Within r2SCAN meta-GGA, interstitial Se in ScHf3N4 (space group Pm-3m) (remark: with one N atom pushed out of its site) is found to have a volume that one added Se atom takes up of 28.9 Å³.